When PbGe3SSeTe2 (space group Pmm2) is calculated with SevenNet-l3i5 (machine-learned potential) (remark: doubtful: the cell and its end members may not have kept one structure), the energy of mixing from Pb4SSeTe2 and Ge4SSeTe2 in the Pmm2 structure is 7.182 meV/atom.